Computed values

Q: What does GGA-PBEsol give for Y2IrAgC in P4/mmm?
A: The mean density of states in a window of roughly ±0.2 eV centred on EF is 0.318 states/eV per atom, the arithmetic mean of the Voigt and Reuss shear moduli is 63.16 GPa, the polycrystalline Young's modulus (Hill) is 162.3 GPa, the elastic stiffness c11 is 217.6 GPa, the elastic stiffness c12 is 34.30 GPa and the elastic stiffness c13 is 62.91 GPa.

Q: What does GGA-PBEsol give for Cs2SbOF5 in I4mm?
A: The arithmetic mean of the Voigt and Reuss shear moduli is 5.28 GPa, the polycrystalline Young's modulus (Hill) is 14.05 GPa, the elastic stiffness c11 is 21.14 GPa, the elastic stiffness c12 is 10.94 GPa and the elastic stiffness c13 is 10.16 GPa.

Q: What does PBE0 give for rhombohedral In3Al2As3Sb2 in R3m, No. 160?
A: The computed min. direct gap is 0.747 eV.

Q: What does MS0 give for ZrRhSb in F-43m?
A: The formation energy per atom is -1.17 eV/atom.

Q: What does r²SCAN give for RbKSe6At2 in R3 (remark: without LO-TO splitting)?
A: The ω_max(Γ) is 267 cm^-1.

Q: What does HSE06+D3(BJ) give for monoclinic As4Se3Te3 in Cm, No. 8?
A: The computed min. direct gap is 0.756 eV.

Task: estimate the DFT-LDA result for tetragonal NbAg2Cu in P4/mmm, No. 123 (using the NbRu2Cu cell parameters) (remark: doubtful: a missing or small moment may come from starting with too little spin, or none).
Answer: magnetic moment per atom 0.00 μB per atom

Task: estimate the r²SCAN+D3(BJ)-ATM result for Ca2In4SO7 in R3m.
Answer: formation energy per atom -2.11 eV/atom

Q: What does PET-OMAD-S (machine-learned potential) give for La4CuZn in P4/mmm (remark: doubtful: it relaxed to a cell whose proportions differ from the given one's by over 8%)?
A: The elastic stiffness c44 is 13.92 GPa, the Voigt-Reuss-Hill Poisson ratio ν_VRH is 0.348, the speed of sound (longitudinal, polycrystalline) is 2.645 km/s, the speed of sound (shear waves, polycrystal) is 1.278 km/s and the Debye temperature ΘD from the average sound velocity is 142.9 K.

Task: estimate the rVV10 result for trigonal V3S2Se4 in P-3m1, No. 164.
Answer: magnetic moment per atom 0.27 μB per atom

Q: What does DFT-LDA give for CaAgAs in I4/mmm?
A: The mean density of states in a window of roughly ±0.2 eV centred on EF is 0.463 states/eV per atom.

Task: estimate the TPSS result for tetragonal Mo2Cu in I4/mmm, No. 139.
Answer: mean density of states in a window of roughly ±0.2 eV centred on EF 1.080 states/eV per atom and mean magnitude of the group velocity on the Fermi surface 2.599 10⁵ m/s

Q: What does HSE give for tetragonal TaVNbRu in P4mm, No. 99 (remark: without LO-TO splitting)?
A: The ω_max(Γ) is 294 cm^-1.

Task: estimate the PET-OMAD-S (machine-learned potential) result for tetragonal Ti2InSb3 in P-4m2, No. 115.
Answer: bulk modulus 93 GPa

Q: What does GGA-PBEsol give for monoclinic Rb2CaThS4 in P2/m, No. 10?
A: The minimum optical phonon frequency ω_min at the Γ point (imaginary modes negative) is 62.69 cm^-1, the average electronic part of the relative permittivity is 4.606 and the directionally averaged long-wavelength refractive index is 2.146.

Task: estimate the PET-OMAD-S (machine-learned potential) result for GeSi6C7 in R3m.
Answer: elastic stiffness c44 144.1 GPa, Voigt-Reuss-Hill Poisson ratio ν_VRH 0.180, HV (empirical estimate) 25.55 GPa, speed of sound (longitudinal, polycrystalline) 10.90 km/s, speed of sound (shear waves, polycrystal) 6.807 km/s and Debye temperature ΘD from the average sound velocity 1018 K

Task: estimate the PBEsol0 result for tetragonal CuAlBr4 in I-4, No. 82.
Answer: minimum optical phonon frequency ω_min at the Γ point (imaginary modes negative) 43.88 cm^-1

Q: What does GGA-PBEsol give for tetragonal KHS in I4/m, No. 87 (remark: without LO-TO splitting)?
A: The ω_max(Γ) is 2264 cm^-1.

Q: What does GGA-PBEsol give for rhombohedral PbCdSe2 in R3m, No. 160?
A: The hole effective mass (harmonic mean over directions) is 0.635 m_0.

Q: What does PET-MAD-S 1.6 (machine-learned potential) give for tetragonal LuNi2B2C in I4/mmm, No. 139?
A: The volume is 10.4 Å³ per atom.

Task: estimate the BEEF-vdW result for cubic TiRuCoGa in F-43m, No. 216 (P = 4 GPa).
Answer: volume 13.1 Å³ per atom

Task: estimate the r²SCAN result for tetragonal TiNiRu5 in P4/mmm, No. 123.
Answer: ρ_calc 10.22 g/cm^3, avg. NN distance rNN 2.505 Å, lattice parameter along the a axis 3.739 Å, unit cell dimension c 7.112 Å and mean first-shell distance at the Ru site 2.648 Å

Q: What does r²SCAN give for rhombohedral Sr2SeTe in R-3m, No. 166 (remark: without LO-TO splitting)?
A: The ω_max(Γ) is 157 cm^-1.

Task: estimate the r²SCAN result for tetragonal TaCu3 in P4/mmm, No. 123.
Answer: mean density of states in a window of roughly ±0.2 eV centred on EF 0.625 states/eV per atom and mean magnitude of the group velocity on the Fermi surface 4.945 10⁵ m/s

Q: What does r²SCAN give for tetragonal Fr2AgYBr2Cl4 in I4/mmm, No. 139?
A: The ρ_calc is 4.760 g/cm^3, the avg. NN distance rNN is 2.921 Å, the lattice parameter along the a axis is 7.663 Å, the unit cell dimension c is 11.22 Å and the average Y-site bond length (6 nearest neighbors) is 2.689 Å.

Q: What does r²SCAN+rVV10 give for rhombohedral FePtF6 in R-3, No. 148?
A: The mean density of states in a window of roughly ±0.2 eV centred on EF is 0.298 states/eV per atom, the near-EF spin polarization is -100 % and the highest spin moment of any atom is 3.934 Bohr magnetons.

Q: What does MACE-MPA-0 (machine-learned potential) give for tetragonal HfNi2Si2 in I4/mmm, No. 139?
A: The minimum optical phonon frequency ω_min at the Γ point (imaginary modes negative) is 102.7 cm^-1.

Q: What does r²SCAN-L give for orthorhombic CaGe in Cmcm, No. 63 ((001)-plane biaxial strain: +3%) (remark: doubtful)?
A: The mean magnitude of the group velocity on the Fermi surface is 3.771 10⁵ m/s.

Task: estimate the r²SCAN result for Mg2Zn3Te5 in I-4m2 (+0.75% uniaxial strain along [110]).
Answer: E_strained − E_unstrained 0.181 meV per atom and applied uniaxial stress (σ > 0 for tension) 0.254 GPa

Q: What does r²SCAN give for hexagonal LuCuO2 in P63/mmc, No. 194 ((10-10)-plane biaxial strain: -1%) (remark: without LO-TO splitting)?
A: The ω_max(Γ) is 763 cm^-1.

Q: What does HISS give for tetragonal Ba2AgAsO6 in I4/m, No. 87 (using the Ba2AgSbO6 cell parameters) (remark: doubtful: the k-points may have missed a band edge, or a crossing of bands)?
A: The computed E_gap is 2.07 eV.

Q: What does HISS give for Fe2PtPd in P4/mmm (remark: doubtful: it relaxed to a cell whose proportions differ from the given one's by over 8%)?
A: The volume is 14.7 Å³ per atom.